LaSrBa$_2$O$_4$ [C2/m] was studied in MACE-MPA-0 (machine-learned potential), where its volume equals 19.9 Å³ per atom.
Ni$_8$Nb [I4/mmm] was studied in r²SCAN, where its volume equals 11.2 Å³ per atom.